Within transition-state theory on optB88-vdW//r²SCAN+rVV10, the reaction O-[C6H15Si]* + MoO2Cl2 → O-MoOCl2(O[C6H15Si])* at a full inhibitor layer of butyl(dimethylamino)dimethylsilane (bound by SiMe2(nBu)(NMe2) + H* → SiC6H15* + C2H7N; 2.7 per nm²) on a-Al$_2$O$_3$ with an OH site density of 7.2 sites/nm² (lateral cell area 1.11 nm², under 10 Pa of gas) (remark: not checked against measurements; a higher saddle may lie on the way; an unconfirmed saddle; one patch of a glass that a learned potential made; the slab has a lower form; with estimated vibrations) is found to have a Arrhenius activation energy of the reaction from the adsorbed state (400 °C) of 1.28 eV, a log10 of the rate constant of the reaction from the adsorbed state in s⁻¹ (400 °C) of 1.8, a log10 of the reverse rate constant in s⁻¹ (400 °C) of 2.0 and a log10 of the forward rate per site in s⁻¹, ignoring the reverse reaction (400 °C) of -7.3.
Within PBE0-D3(BJ)//ωB97X-D3(BJ), the gas-phase dissociative ionization e⁻ + SnCl(OEt) → Sn(OEt)⁺ + Cl + 2 e⁻ (remark: not checked against measurements) is found to have a thermochemical threshold energy at 0 K of 10.54 eV.
an isolated pair of neutral Kr and Lu atoms (lowest electronic state found, relative to the separate atoms) was studied in scalar-relativistic LDA (remark: not checked against measurements), where its interaction energy (2.4 Å apart) equals 0.892 eV, its interaction energy (2.6 Å apart) equals 0.365 eV, its interaction energy (2.8 Å apart) equals 0.114 eV, its interaction energy (3 Å apart) equals -0.005 eV, its interaction energy (3.25 Å apart) equals -0.070 eV and its interaction energy (3.5 Å apart) equals -0.090 eV.
The loosely packed step along the [11$\bar{2}$] direction on the (111) facet of ScAl$_3$ (L12 structure, unreconstructed, one layer high, from the vicinal (243) surface with terraces 8.6 Å wide, lowest-energy edge termination in PBEsol at midway chemical potentials, whose least coordinated atom is Sc with 6 neighbours, with 0.33 more Sc atoms per period than the crystal and its terraces would have, for the Al atom with 11 neighbours within 3.46 Å) was studied in GGA-PBEsol, where its outward displacement from the bulk site (normal to the vicinal surface) equals 0.09 Å and its mean change in its bond lengths from the bulk equals 0.8 %.
Within DD-RSH-CAM, Br on a lattice site in Si (remark: a charge may not be stable) is found to have a zero phonon line (electron capture at charge +2) of 0.89 eV, a relaxation energy (electron capture at charge +2) of 0.04 eV, an emission peak if radiative (electron capture at charge +2) of 0.85 eV and an emission width at 300 K (electron capture at charge +2) of 0.11 eV.
Within transition-state theory on r²SCAN+rVV10, the reaction O-H* + O-WCl4* → (O)2WCl3* + HCl (later ligand exchange; following O-H* + WCl5 → O-WCl4* + HCl; the grafted W is bonded to one O and one OH of the surface) on amorphous SiO$_2$ surface bearing 4.1 OH groups per nm² (surface cell area 1.45 nm²) (remark: this method missed its lab check on barriers; a higher saddle may lie on the way; a lower path may exist; one patch of a glass that a learned potential made; the products lie above the transition state) is found to have a log10 of the rate constant of crossing the barrier in s⁻¹ (100 °C) of 5.0, a log10 of the rate constant of crossing the barrier in s⁻¹ (200 °C) of 6.6, a log10 of the rate constant of crossing the barrier in s⁻¹ (300 °C) of 7.7 and a log10 of the rate constant of crossing the barrier in s⁻¹ (400 °C) of 8.4.
Hg$_3$Zr [Pm$\bar{3}$m] (relaxed using the r2SCAN functional) was studied in r²SCAN + SOC (remark: the lattice has imaginary phonons at 295 K in one or more functionals), where its product ρλ of resistivity and mean free path (constant mean free path) equals 13.7 ×10⁻¹⁶ Ω m².
Within LAK + Landauer transport, the Σ17(223)[1$\bar{1}$0] symmetric tilt interface in a bicrystal of fcc Rh (remark: the same calculation in r2SCAN missed its lab check) is found to have a specific resistance of 0.360 fΩ m², a mean electron reflection probability of 45.0 % and a Landauer conductance per area of 1.249 ×10¹⁵ S/m².
Within r²SCAN, a threefold-coordinated Si with two O and one Si neighbours and an unpaired dangling bond, near the SiO$_2$/Si(110) interface (1.4 Å into the amorphous SiO2 from interface 1, total charge 0, reaction: Si• + HF → Si-F + H) (remark: one path at one site in one model; the released atom ends up bonded, not free; not checked against measurements) is found to have an energy of the initial state relative to the neutral dangling bond alone and HF in the gas of -0.17 eV, an energy of the final state relative to the neutral dangling bond alone and HF in the gas of -1.38 eV and a reaction energy from separated reactants to separated products of -0.69 eV.
Within ωB97M-V//ωB97X-D3(BJ), the gas-phase dissociation P(iPr)Cl2⁻ → P(iPr)Cl⁻ + Cl (remark: not checked against measurements) is found to have a dissociation energy at 0 K of 3.16 eV.
An O atom (bonded to 1 In and 3 Ga at 1.87 to 2.21 Å) in InGaZnO$_4$ with an amorphous structure (quenched structure 4, no defects) was studied in r²SCAN with semicore states (remark: such values missed their lab check; a learned potential made the glass), where its quadrupole coupling C_Q of ¹⁷O equals 2.05 MHz.
Within DD-PBE0 on r²SCAN geometries, an extra Sn atom in amorphous SiO2 (charge 0, mean over cells' lowest sites) (remark: not checked against measurements; a learned potential made the glass) is found to have a solution energy (against a free Sn atom) of -0.25 eV.
Within r²SCAN+rVV10, a surface Ti atom (bonded to H and 5 N; 0.1 Å above the adsorbate-free surface's top heavy atom) beside reacted HF (split into F (on Ti) and H (on Ti)) on bare TiN (100) substrate (at a coverage of 0.86/nm²) (remark: other products may be lower) is found to have a bond length Ti-H of 1.75 Å, a shortest bond length Ti-N of 2.11 Å and a longest bond length Ti-N of 2.23 Å.
OH* → H* + O* on Si-terminated Mo$_3$Si(110) was studied in harmonic transition-state theory on RPBE//rev-vdW-DF2, where its log10 of the forward rate constant in s⁻¹ (200 °C) equals 0.8, its log10 of the forward rate constant in s⁻¹ (300 °C) equals 2.8, its log10 of the forward rate constant in s⁻¹ (400 °C) equals 4.2 and its log10 of the backward rate constant in s⁻¹ (300 °C, per site at unit coverages) equals 6.2.
Within ωB97M-V//ωB97X-D3(BJ), dissociative attachment (e + BI → B⁻ + I, gas phase) (remark: not checked against measurements) is found to have a thermochemical threshold energy at 0 K of 3.03 eV.
Within transition-state theory on ωB97M(2)//ωB97M-V, the gas-phase reaction NbH5 + NH3 → NbH4(NH2) + H2 (remark: not checked against measurements; the reactants first form a complex; the barrier from the reactants' complex may be much higher) is found to have a log10 of the rate per molecule in s⁻¹ under 100 Pa of the co-reactant (400 °C) of 6.4.
B-site vanadium in c-BN (minimum-energy configuration at every charge state) was studied in HSE (remark: not checked against measurements), where its lowest principal value of the elastic dipole (positive if it expands the crystal) (charge +1, Fermi level at the valence band top) equals 24.2 eV, its middle principal value of the elastic dipole (positive if it expands the crystal) (charge +1, Fermi level at the valence band top) equals 24.2 eV and its highest principal value of the elastic dipole (positive if it expands the crystal) (charge +1, Fermi level at the valence band top) equals 28.4 eV.
a slab model of the orthorhombic Pca21 HfO$_2$ (001) surface (free-standing, 2 cation layers) (polar c axis, 2 H$_2$O adsorbed on each surface per 26 Å² cell, surfaces labeled by the as-cut polarization) was studied in r²SCAN on r²SCAN+rVV10 geometries (remark: the same calculation in r2SCAN+rVV10 missed its lab check; the film left that phase as it relaxed, and what it became depends on the search; rough, as the bare film leaves this phase), where its energy change from the bare film (per H2O taken up, negative if favorable) equals -1.366 eV.
the reaction Ru(EtCp)(dmpd)* → Ru(dmpd)* + (EtCp)* on Ru(0001) precovered with 7.5 O per nm² (1.59 nm² cell, dmpd: 2,4-dimethylpentadienyl) was studied in RPBE//rev-vdW-DF2 (remark: any barrier to entering the layer is left out; DFT didn't follow the whole path), where its energy of the transition state relative to the gas-phase reactant equals 2.05 eV.
Within rev-vdW-DF2, Hf(N(CH3)2)3N adsorbed on Hf/N-terminated HfN(100) (remark: the program warned about an electronic state) is found to have a net Bader charge on the adsorbate of -1.31 e, a work function change on adsorption (one adsorbate per 1.54 nm²) of 0.33 eV and a highest harmonic wavenumber of the adsorbate of 3013 cm-1.
Within ωB97M-V without VV10//ωB97X-D3(BJ), gaseous TiH3(SH) (name: trihydrido(sulfanyl)titanium) (remark: not checked against measurements) is found to have a mean static electronic polarizability of 9.86 Å³.
the gas-phase reaction MoO2Cl2(PH3) → MoO2Cl2 + PH3 was studied in PBE0-D3(BJ), where its Mo-P distance to the leaving ligand in the reactant equals 2.624 Å, its total Wiberg-Mayer bond order to the leaving ligand equals 0.45, its relaxed force constant of the bond that breaks equals 66 N/m, its Bader charge on the leaving ligand in the reactant equals 0.24 e and its electronic dissociation energy to unrelaxed fragments equals 101 kJ/mol.
the gas-phase reaction Te(iPr)2 → TeH(iPr) + propene was studied in r²SCAN-D4//PBE0-D3(BJ) (remark: not checked against measurements), where its reaction enthalpy at 298 K equals 91.4 kJ/mol.
the Co(CO)* ⟶ Co* + CO* dissociation on the mixed Al/Co-terminated (110) facet of CoAl was studied in optB88-vdW//rev-vdW-DF2 (remark: the same calculation in rev-vdW-DF2 missed its lab check; the program warned about an electronic state), where its activation barrier from the adsorbed reactant equals 0.06 eV.
the gas-phase electron-impact dissociative ionization AuF + e⁻ → Au⁺ + F + 2e⁻ was studied in r²SCAN-D4//ωB97X-D3(BJ) (remark: not checked against measurements), where its thermochemical threshold energy at 0 K equals 12.75 eV.
dissociation of adsorbed Si$_2$H$_6$ into 2 adsorbed SiH$_3$ on Mo(110) at a F precoverage of 10.7 nm⁻² (1.12 nm² surface supercell) was studied in rev-vdW-DF2 (remark: this method missed its lab check on clean surfaces' barriers; the layer rearranges into a higher form than its reference, and a lower one may exist; an adsorbed state may be short-lived; the layer has a lower arrangement that the search missed; only an estimate, as no saddle converged; further bonds break past the saddle), where its reverse activation barrier from the separately adsorbed products equals 3.28 eV.
the gas-phase dissociative ionization e⁻ + BCl3(py) → BCl2(py) + Cl⁺ + 2 e⁻ (py: pyridine) was studied in PBE0-D3(BJ)//ωB97X-D3(BJ) (remark: not checked against measurements), where its thermochemical threshold energy at 0 K equals 16.56 eV.
Within PBE0-D3(BJ)/SMD//B3LYP-D4, the aqueous cleavage of the In-O bond of [In(OH)3-OSi(OH)3]⁻ (a cluster model of a silicate of In) by water (pure-water hydrolysis, 3 explicit water molecules added) (remark: this method missed its lab check; includes the metal's uptake of water; the metal may hold too few waters; forms with a further bridge, which can be much lower, were left out) is found to have a Gibbs energy of the reactant complex relative to the separated reactants (25 °C) of -1.4 kJ/mol, a Gibbs energy of the transition state relative to the separated reactants (In-O breaks, 25 °C) of 16.9 kJ/mol and a Gibbs energy of the product complex relative to the separated reactants (25 °C) of 1.4 kJ/mol.
WBr5* + SiCl3* → WBr4* + SiBrCl3* on tetragonal WSi2(112) (Si termination) was studied in RPBE//rev-vdW-DF2 (remark: further bonds break past the saddle), where its activation barrier from the separately adsorbed reactants equals 1.98 eV.
Within PBEsol + Boltzmann transport with a constant mean free path, MgCu2-type Pt$_2$Ba (relaxed using the r2SCAN functional) (remark: not checked against measurements) is found to have a transverse orbital magnetoresistance Δρ/ρ (averaged over three axes, with field times mean free path at 100 T nm) of 1.2 %, a transverse orbital magnetoresistance Δρ/ρ (averaged over three axes, with field times mean free path at 1000 T nm) of 67 %, a longitudinal orbital magnetoresistance Δρ/ρ (averaged over three axes, with field times mean free path at 100 T nm) of 0.48 % and a longitudinal orbital magnetoresistance Δρ/ρ (averaged over three axes, with field times mean free path at 1000 T nm) of 16 %.
polar orthorhombic (Pca21) Hf0.5Zr0.5O2 with Cr on 18.8% of the cation sites and compensating vacancies on 4.69% of the O sites (stress-free, one quasi-random Hf13Zr13Cr6O61 cell) was studied in HSE, where its mean static permittivity (at fixed strain) equals 22.6, its static permittivity along the long axis a (at fixed strain) equals 19.7, its static permittivity along b (at fixed strain) equals 22.3 and its static permittivity along the polar axis c (at fixed strain) equals 25.9.
Within HSE, Zn$_2$Sc [P6$_3$/mmc] (relaxed using the r2SCAN functional) is found to have a mean Fermi velocity of 3.76 ×10⁵ m/s.